ordered InSb<sub>0.75</sub>P<sub>0.25</sub> (space group P-43m, #215), keeping the In<sub>4</sub>As<sub>3</sub>P lattice by MACE-MPA-0 (machine-learned potential) => v<sub>L</sub> (polycrystal) 4.016 km s⁻¹, S-wave velocity of the polycrystalline material 1.378 km s⁻¹, Debye temperature derived from elastic moduli 152.0 K
Li<sub>2</sub>SbNbS<sub>6</sub> (space group R-3, #148) by SevenNet-l3i5 (machine-learned potential) => softest optical mode frequency at q = 0 (negative if unstable) -84.41 cm^-1
FeCo<sub>3</sub>PdNi<sub>3</sub> (space group P-4m2, #115), under uniaxial strain of +1.2% in the [001] direction by SevenNet-0 (machine-learned potential) => strain energy 0.455 meV atom⁻¹, uniaxial stress σ (positive in tension) 1.092 GPa
AlB2-type zirconium boride (space group P6/mmm, #191), +3.6% uniaxial deformation along [11-20], cell otherwise fixed by PET-OMat-S (machine-learned potential) => strain energy 20.01 meV atom⁻¹, uniaxial stress σ (positive in tension) 16.65 GPa